PBEsol on HSE06 geometries predicts that a regular Si-Si bond with added H (charge -1; 0.3 Å into the amorphous SiO2 from the interface; nearest its centre are Si at 1.4 Å, Si at 1.8 Å and O at 1.9 Å) in a stack of SiO2-covered Si(001) (remark: atoms' shifts narrowly missed their lab check; one small model of the interface; the passivant doesn't stay bonded at the defect) has a defect-induced initial-state O 1s CLS of a single atom at 4.9 Å from the centre of the defect of -0.25 eV. r2SCAN meta-GGA gives an O atom (bonded to 1 In and 3 Zn; 3.64 Å from the defect) at an O vacancy (charge +2; the missing O was bonded to 1 In and 3 Zn; nearest metals Zn at 2.2 Å, Zn at 2.4 Å, Zn at 2.4 Å, In at 2.6 Å and Zn at 3.1 Å) in amorphous In-Zn oxide (In:Zn = 1:3) (remark: such values missed their lab check; a learned potential made the glass) an oxygen-17 quadrupolar coupling C_Q of -3.59 MHz and an EFG asymmetry parameter η of 0.86. r2SCAN ΔSCF predicts that a Zn atom (neighbours O at 1.95, 1.97, 2.06 and 2.12 Å; nearest metal Ga at 2.84 Å; 3.94 Å from the defect) at an O vacancy (charge +2; the missing O was bonded to 3 Ga; nearest metals Ga at 2.5 Å, Ga at 3.3 Å, Zn at 3.3 Å, Zn at 3.4 Å and Ga at 3.5 Å) in amorphous Ga-Zn-O with Ga:Zn = 2:1 (remark: not checked against measurements; a learned potential made the glass; includes a lasting rearrangement of the glass; without the cell's charged background, about 0.2 eV higher per unit of positive charge) has a core-electron binding energy shift ΔCEBE of Zn 2p from the Zn mean in the defect-free film of 0.59 eV. HSE06 ΔSCF on r2SCAN+rVV10 geometries predicts that a surface In atom (bonded to 5 O, and to O of the adsorbate; 1.6 Å below the adsorbate-free surface's top heavy atom) beside reacted acetylacetone (enol) (split into C5H7O2 (on In) and H (on O)) on surface-fluorinated bixbyite In2O3(111) (3.4 F_br/nm²) (adsorbate coverage of 0.56 per nm²) (remark: its lab check passed, but had no case like this; other products may be lower) has an In 3d5/2 BE shift from the substrate signal of 0.20 eV.